Computed values

Q: What does scalar-relativistic MP2 give for an isolated pair of neutral Ca and Ti atoms (lowest electronic state found, relative to the separate atoms) (remark: not checked against measurements)?
A: The V(r = 1.2 Å) is 35.16 eV, the V(r = 1.3 Å) is 23.38 eV, the V(r = 1.4 Å) is 15.82 eV, the V(r = 1.5 Å) is 10.81 eV, the V(r = 1.6 Å) is 7.216 eV and the V(r = 1.8 Å) is 3.356 eV.

Q: What does PBE0-D3(BJ)//ωB97X-D3(BJ) give for the gas-phase dissociative ionization e⁻ + AsH2(NEtMe) → AsH2 + NEtMe⁺ (rearranged) + 2 e⁻ (remark: not checked against measurements)?
A: The E_th (thermochemical, 0 K) is 7.41 eV.

Q: What does binary-encounter-Bethe (BEB) theory on Hartree-Fock orbitals with an ωB97M-V threshold give for gaseous IrI2 (name: iridium diiodide) (remark: not checked against measurements; Hartree-Fock's electronic state may differ from DFT's)?
A: The Maxwellian electron-impact ionization rate coefficient at T_e = 2 eV is 6.8e-16 m³/s, the Maxwellian electron-impact ionization rate coefficient at T_e = 3 eV is 5.1e-15 m³/s, the Maxwellian electron-impact ionization rate coefficient at T_e = 5 eV is 2.9e-14 m³/s and the Maxwellian electron-impact ionization rate coefficient at T_e = 10 eV is 1.3e-13 m³/s.

Q: What does r²SCAN+rVV10 give for an N atom (bonded to 2 C and Al; one of 3 alike) of intact adsorbed Al(NMe2)3 on O(2×2)/Ru(0001) surface with hcp-site O at 1/4 ML coverage (θ = 0.99 nm⁻²)?
A: The min. N-C bond distance is 1.40 Å, the length of the longest nitrogen–carbon bond is 1.45 Å, the bonded N–Al distance is 1.84 Å and the height above the topmost non-hydrogen atom of the adsorbate-free surface is 2.3 Å.